First-principles data

1. scandium-doped wurtzite AlN (8.33% of cation sites), (0001) film, -1% biaxial strain, one Al44Sc4N48 SQS: r²SCAN (remark: the same calculation in r2SCAN+rVV10 missed its lab check) optical permittivity perpendicular to c 4.36, optical permittivity along c 4.57
2. the first intermediate in the aqueous cleavage of the Si-O bond of Si(OH)2F-OSiH3 (a cluster model of SiO2) by water (helped by H3PO4), 3 further explicit waters, etchant at 1 mol/L, associative path; at this point: adduct: ωB97M-V/SMD//B3LYP-D4 Si-O Wiberg bond order (bond to the leaving group) 0.70, intrinsic atomic orbital charge on the central Si 1.94 e, intrinsic atomic orbital charge on the leaving O -1.02 e
3. hexagonal NTa (No. 187), WC-type, uniaxial strain perpendicular to (10-10), lateral lattice parameters fixed: r²SCAN true tensile stress (at 1.2% tensile strain) 7.81 GPa, true tensile stress (at 3% tensile strain) 18.7 GPa, true tensile stress (at 6% tensile strain) 34.4 GPa, true tensile stress (at 9% tensile strain) 46.9 GPa, true tensile stress (at 12% tensile strain) 56.2 GPa, true tensile stress (at 15% tensile strain) 62.4 GPa
4. bare Ru(0001), reaction Ru(dmpd)2 → C14H21Ru* + H* (by C-H scission; Ru(dmpd)2 = bis(2,4-dimethylpentadienyl)ruthenium) at a full inhibitor layer of bis(dimethylamino)dimethylsilane (bound by SiMe2(NMe2)2 → SiC6H17N2* + ½ H2; 1.9 per nm²), 1.57 nm² cell, gas at 10 Pa: transition-state theory on r²SCAN+rVV10 (remark: not checked against measurements; a product has no bond to the surface, and might desorb; the inhibitors move aside, over an unknown barrier; with estimated vibrations) log10 of the reverse rate constant in s⁻¹ (250 °C) 5.3
5. amorphous In-Ga-Zn oxide (In:Ga:Zn = 5:1:3), O atom (bonded to 4 In at 2.12 to 2.17 Å), defect-free, quenched sample 4: r²SCAN with semicore states (remark: such values missed their lab check; a learned potential made the glass) quadrupole coupling C_Q of ¹⁷O -1.34 MHz
6. the gas-phase protolysis TaI5 + HCl → TaClI4 + HI: transition-state theory with Eckart tunneling on ωB97M-V//ωB97X-D3(BJ) (remark: this method missed its lab check on rates) log10 of the reaction probability per collision (100 °C, high-pressure limit) -6.8, log10 of the reaction probability per collision (200 °C, high-pressure limit) -6.2, log10 of the reaction probability per collision (300 °C, high-pressure limit) -5.8, log10 of the reaction probability per collision (400 °C, high-pressure limit) -5.5
7. gas-phase reaction NbCl5(NCMe) → NbCl5 + MeCN, NCMe: acetonitrile: a collision-limit estimate on r²SCAN-D4//PBE0-D3(BJ) (remark: not checked against measurements) log10 of an upper bound on the high-pressure rate constant in s⁻¹ (200 °C) 9.2, log10 of an upper bound on the high-pressure rate constant in s⁻¹ (300 °C) 10.5, log10 of an upper bound on the high-pressure rate constant in s⁻¹ (400 °C) 11.4
8. amorphous MgSiO3 network, reaction Si-O + HF → Si-F + H-O of one molecule with one Si-O bond, at a 1.62 Å scissile bond chosen as representative, where the attacked silicon has 4 O ligands and the leaving oxygen binds 1 Si and 2 Mg at 98° and 130° to the bond: r²SCAN on r²SCAN+rVV10 geometries (remark: barely checked against measurements; a learned potential made the glass; other bonds change too; probably about 0.2 eV too low, to judge by coupled cluster on molecules; the search is unsure in glasses with a metal; the highest of 2 saddles; includes the molecule's move from another atom, where it may react more easily) activation barrier (from the molecule's lowest state beside the bond) 2.55 eV
9. amorphous indium-zinc oxide (1:2 In:Zn), In atom (neighbours O at 2.13, 2.13, 2.14, 2.27 and 2.29 Å; nearest metal In at 2.98 Å; 2.21 Å from the defect) at an O vacancy (charge +1; the missing O was bonded to 2 In and 2 Zn; nearest metals In at 2.0 Å, Zn at 2.1 Å, In at 2.2 Å, Zn at 2.9 Å and Zn at 3.5 Å): r²SCAN (remark: not checked against measurements; a learned potential made the glass; it may ionize in a larger cell; this method's Ga and In couplings were 30 to 70% too small in two measured radicals; the isotropic part lacks core polarization; this form is never the stable one in HSE06) isotropic ¹¹⁵In hyperfine coupling 905 MHz, principal ¹¹⁵In hyperfine value (smallest in size) 879 MHz, principal ¹¹⁵In hyperfine value (middle in size) 879 MHz, principal ¹¹⁵In hyperfine value (largest in size) 958 MHz
10. amorphous indium gallium zinc oxide with an atomic ratio of In:Ga:Zn = 2:1:1, O atom (bonded to 3 In and 1 Ga; 3.28 Å from the defect) at an O vacancy (charge 0; the missing O was bonded to 1 In, 1 Ga and 1 Zn; nearest metals Zn at 1.5 Å, Ga at 1.7 Å, In at 2.1 Å, Ga at 2.9 Å and Zn at 3.5 Å): HSE06 on r²SCAN geometries (remark: such values missed their lab check; a learned potential made the glass) quadrupole coupling C_Q of ¹⁷O -2.39 MHz
11. gas-phase reaction Si(OH)(OMe)3 → Si(OH)(OMe)2 + OMe: PBE0-D3(BJ) Si-O distance to the leaving ligand in the reactant 1.625 Å, total Wiberg-Mayer bond order to the leaving ligand 0.77, relaxed force constant of the bond that breaks 497 N/m, Bader charge on the leaving ligand in the reactant -0.82 e, electronic dissociation energy to unrelaxed fragments 514 kJ/mol
12. non-crystalline HfO2 with 6.7 surface OH groups per square nanometer, reaction O-H* + Hf(MeCp)2Me(OMe) → O-Hf(MeCp)2(OMe)* + CH4 (Hf(MeCp)2Me(OMe) = methoxo(methyl)bis(methylcyclopentadienyl)hafnium) at a full inhibitor layer of butanethiol (bound by BuSH + OH* → C4H9S* + H2O; 3.3 per nm²), less one molecule per cell,, A = 1.19 nm², P = 10 Pa: transition-state theory on HSE06-D3(BJ)//r²SCAN+rVV10 (remark: not checked against measurements; one patch of a glass that a learned potential made; with estimated vibrations) log10 of the net rate per site in s⁻¹, ignoring competing reactions (150 °C) -0.5, log10 of the net rate per site in s⁻¹, ignoring competing reactions (250 °C) -1.4, log10 of the net rate per site in s⁻¹, ignoring competing reactions (350 °C) -2.1
13. Sigma-5 (210)[001] symmetric tilt grain boundary in face-centred cubic Cu: PBEsol (remark: not checked against measurements) work of separation 3.00 J/m²
14. the second transition state in the aqueous cleavage of the Y-O bond of Y(OH)2(H2O)-OY(OH)2(H2O) (a cluster model of Y2O3) by HCl, 3 further explicit waters, etchant at 1 mol/L, its parts already together, a path on which the metal first binds the new group; at this point: Y-O breaks: B3LYP-D4/C-PCM Y-O distance (bond to the leaving group) 3.199 Å, magnitude of the imaginary frequency 108 cm-1
15. gaseous CuI, name: copper monoiodide: ωB97X-D3(BJ) Hirshfeld charge on the Cu atom 0.36 e, Hirshfeld charge on the I atom -0.36 e
16. an isolated pair of neutral Ni and Cs atoms, lowest electronic state found, relative to the separate atoms: scalar-relativistic Hartree-Fock (remark: not checked against measurements) interaction energy (2.2 Å apart) 3.885 eV
17. α-quartz SiO2 (P3221), interstitial Fe, net spin 4 μB at charge +2 and 3 μB at charge +1: r²SCAN (remark: the carrier changes its orbital on the way; a real capture probably passes through an excited state; one vibration describes it poorly; such barriers missed their lab check, and real ones can be far lower) Marcus capture barrier (electron capture at charge +2) 1.88 eV, Marcus capture barrier (hole capture at charge +1) 0.50 eV
18. β-Si3N4(0001) with 6.0 NH2 and 6.0 NH per nm², band of the symmetric N-H stretch of weakly hydrogen-bonded NH2 bonded to Hf and Si (one mode per cell) at the reacting site after the step N-HfCl3* + NH3 → N-HfCl2(NH2)* + HCl (earlier: HfCl4 binds at N-H and loses Cl as HCl), 1.5 nm² cell: PBEsol (remark: the product may have lower forms) mean length of the stretching bonds 1.024 Å
19. neutral H atom interacting with a neutral Na atom in vacuum, lowest-energy state found, with respect to the isolated atoms: scalar-relativistic PBE0 (remark: not checked against measurements) interaction energy (0.25 Å apart) 182.1 eV, interaction energy (0.3 Å apart) 120.2 eV, interaction energy (0.35 Å apart) 82.53 eV, interaction energy (0.4 Å apart) 58.81 eV, interaction energy (0.45 Å apart) 43.42 eV, interaction energy (0.5 Å apart) 33.13 eV
20. amorphous indium gallium zinc oxide with an atomic ratio of In:Ga:Zn = 2:1:2, Zn atom (bonded to 3 O; to 4 O without the defect; 3.78 Å from the defect) at an O vacancy holding one H (charge -1; as H on metal; the missing O was bonded to 2 In and 2 Zn; nearest metals Zn at 2.0 Å, In at 2.1 Å, In at 2.3 Å, Zn at 2.4 Å and Ga at 2.7 Å): HSE06 on r²SCAN geometries (remark: such values missed their lab check; a learned potential made the glass; it may ionize in a larger cell; metals trap two of the electrons, and in HSE06 such forms are almost never as stable as charge +1) quadrupole coupling C_Q of ⁶⁷Zn -15.6 MHz
21. pristine W(110), reaction Ru(tmm)(CO)3 → C7H5O3Ru* + H* (by C-H scission; Ru(tmm)(CO)3 = tricarbonyl(trimethylenemethane)ruthenium) at a full inhibitor layer of acetylacetone (enol) (bound by Hacac → C5H7O2* + ½ H2; 2.7 per nm²), less one molecule per cell,, A = 1.48 nm² per cell: rev-vdW-DF2//r²SCAN+rVV10 (remark: not checked against measurements) transition-state energy (relative to the separated reactants) -3.91 eV, activation barrier (from the adsorbed state) 0.36 eV, shift of the transition-state energy by the inhibitor (inhibited less uninhibited surface, each at its best site) 1.09 eV, reaction energy (from the separated reactants to the adsorbed products) -4.49 eV
22. an O vacancy near the interface of amorphous Al2O3 on amorphous InGaZn4O7, 1.3 Å into the amorphous Al2O3 from interface 2, total charge +2, reaction: H in the O vacancy + H on a nearby anion → the vacancy + H2: HSE06 (remark: one path at one site in one model; may include a change elsewhere in the stack; the reactants have a lower arrangement; not checked against measurements) forward barrier 0.47 eV, reaction energy (final less initial state) -0.56 eV
23. bare GaAs(001)-c(4×4) (β structure), reaction HCl(g) → Cl* + H* (dissociative adsorption) at the two atoms of one dimer (bare As and bare As), site: central dimer of a block, cell area: 1.28 nm²: RPBE//r²SCAN+rVV10 (remark: r2SCAN+rVV10 missed its lab check on barriers) activation barrier (from the adsorbed state) 1.01 eV, transition-state energy (relative to the separated reactants) 1.06 eV, reverse barrier 0.16 eV, overall barrier (largest rise from any state to a later one) 1.06 eV
24. InP (F-43m) with Be on 3.7% of the In sites (7.3×10²⁰ cm⁻³), periodic array of neutral dopants, at the undoped r2SCAN+rVV10 lattice, no spin-orbit coupling: TASK on r²SCAN geometries (remark: the same calculation in HSE06 missed its lab check) rise of the absorption edge (undoped host with as many holes in rigid bands) 0.368 eV, optical effective mass (undoped host with as many holes in rigid bands) 0.500 m_e, unscreened plasma energy (undoped host with as many holes in rigid bands) 1.42 eV